Formula & Space group & System & Theory & Remark & Surface formation energy [J/m²] & lab value \\
\hline
MgZn3O4 & P3m1 & (11-20) surface, 8.0 Å film & DFT-LDA & - & 1.35 & - \\
W2MoSi6 & C222 & (001) surface, 6.6 Å film & r²SCAN+D3(BJ) & - & 2.63 & - \\
NiAs-type CuSn & P6$_3$/mmc & (10-10)-oriented surface, slab thickness = 10.7 Å & DFT (PBEsol) & - & 0.96 & - \\
CuPt-ordered GaInP$_2$ & R3m & (11-20)-oriented surface, slab thickness = 8.1 Å & DFT-LDA & doubtful: it includes the strain energy of another functional's geometry & 0.80 & - \\
HfZr2N3 & I4/mmm & (110) surface, 4.5 Å film & PET-MAD-S 1.6 (machine-learned potential) & - & 1.59 & - \\
MoFePt2 & P4/mmm & (110) surface, 3.8 Å film & DFT (PBEsol) & - & 2.59 & - \\
InAl$_3$AsSb$_3$ & R3m & (11-20)-oriented surface, slab thickness = 4.3 Å & rev-vdW-DF2 & doubtful: it includes the strain energy of another functional's geometry & 0.78 & - \\
rutile germania & - & (101)-oriented surface, slab thickness = 4.8 Å & DFT (PBE) & doubtful: it includes the strain energy of another functional's geometry & 1.27 & - \\
Rh$_3$Te$_2$ & Cmcm & (100)-oriented surface, slab thickness = 5.5 Å & DFT (PBE) & doubtful: it includes the strain energy of another functional's geometry & 0.76 & - \\
CdAg$_3$ & P6$_3$/mmc & (0001)-oriented surface, slab thickness = 9.5 Å & PET-OMat-S (machine-learned potential) & - & 0.68 & - \\
ZrTiO4 & C2/m & (100) surface, 10.1 Å film & DFT (PBEsol) & - & 1.19 & - \\
2H-CuGaO2 & P63/mmc & (10-10) surface, 12.7 Å film & PET-MAD-S 1.6 (machine-learned potential) & - & 0.87 & - \\
Ni$_2$GeSi & Pmc2$_1$ & (010)-oriented surface, slab thickness = 16.9 Å & DFT (PBEsol) & - & 2.25 & - \\
hcp Ru & P63/mmc & (10-10) surface, 4.6 Å film & EAM (force field) & - & 2.93 & - \\
NiPd$_2$IrGe$_2$ & P-4m2 & (001)-oriented surface, slab thickness = 19.3 Å & PET-OMat-S (machine-learned potential) & - & 1.08 & - \\
CdHg & R-3m & (11-20)-oriented surface, slab thickness = 10.6 Å & SevenNet-0 (machine-learned potential) & - & 0.21 & - \\
CoMgO$_2$ & Pmn2$_1$ & (100)-oriented surface, slab thickness = 6.6 Å & DFT (PBE) & not the ground state & 0.93 & - \\
NbScY$_2$O$_7$ & Cm & (010)-oriented surface, slab thickness = 14.4 Å & DFT (PBE) & - & 1.17 & - \\
Ti$_2$FeP$_2$Cl$_2$ & Cm & (010)-oriented surface, slab thickness = 8.2 Å & DFT (PBE) & doubtful: it includes the strain energy of another functional's geometry & 0.58 & - \\
CoPdGe2 & Pmn21 & (100) surface, 8.5 Å film & PET-OMat-S (machine-learned potential) & - & 1.26 & - \\
AlIn$_2$Sb$_2$As & P3m1 & (11-20)-oriented surface, slab thickness = 6.6 Å & DFT-LDA & doubtful: it includes the strain energy of another functional's geometry & 0.61 & - \\
CdO & F-43m & (110) surface, 9.1 Å film & r²SCAN+D4 & doubtful: it includes the strain energy of another functional's geometry & 0.99 & CdO (Fm-3m): mean surface energy = 0.5 J/m² (rough surface enthalpy from heat of dissolution of powder, heat of solution calorimetry) \\
bcc Fe & Im-3m & (110) surface, 16.0 Å film & EAM (force field) & - & 1.65 & Fe (Im-3m): mean surface energy = 1.95 J/m² (in ultra high vacuum or helium) \\
MgAuCa$_6$ & C2/m & (100)-oriented surface, slab thickness = 11.8 Å & SevenNet-l3i5 (machine-learned potential) & - & 0.17 & - \\
gadolinium mononitride (GdN) & Fm-3m & (110)-oriented surface, slab thickness = 10.4 Å & PET-OMat-S (machine-learned potential) & - & 1.56 & - \\
NaCl-type thallium(I) iodide & - & (110)-oriented surface, slab thickness = 12.6 Å & DFT (PBE) & - & 0.13 & - \\
Co$_2$Fe$_3$Ti & Cmmm & (100)-oriented surface, slab thickness = 8.0 Å & DFT (PBE) & doubtful & 2.29 & - \\
PtNi6 & C2/m & (100) surface, 9.9 Å film & MEAM (force field) & - & 1.75 & - \\
W$_3$SiGe$_5$ & Fmm2 & (010)-oriented surface, slab thickness = 21.2 Å & MACE-MPA-0 (machine-learned potential) & - & 1.21 & - \\
Ga$_5$AlAs$_6$ & Cm & (010)-oriented surface, slab thickness = 6.1 Å & DFT-LDA & doubtful: it includes the strain energy of another functional's geometry & 0.83 & - \\
zinc-blende GaN & F-43m & (110) surface, 11.1 Å film & PBEsol+D3 & doubtful: it includes the strain energy of another functional's geometry & 2.28 & - \\
zinc-blende GaAs & F-43m & (110) surface, 12.2 Å film & DFT (PBE) & - & 0.57 & surface energy = 0.86 J/m² (zinc-blende, (110) face) \\